First-principles data

- FE Hf0.5Zr0.5O2(111) (Pca2_1) between (111)-oriented rhodium plates with no voltage across them, 6 cation planes thick, ordered alloy, fcc Rh strained to fit the film, abrupt single-domain model, polarization counted from cubic fluorite, with 1/2 H added for each outermost cation at its top interface: PBEsol with a finer k-mesh on r2SCAN+rVV10 geometries (remark: not checked against measurements) energy difference between polarization states (up minus down) -0.20 J m⁻²
- a shorted capacitor of polar (Pca21) Hf0.5Zr0.5O2 (001) between Ti-ended TiN(111) electrodes, 8 cation planes thick, ordered alloy, rock-salt TiN strained to fit the film, abrupt single-domain model, polarization counted from cubic fluorite, with Ta in place of all the outermost cations and 1/2 O added for each outermost cation at its top interface: spin-polarized r2SCAN+rVV10 on geometries relaxed without spin (remark: not checked against measurements) energy difference between polarization states (up minus down) -0.55 J m⁻²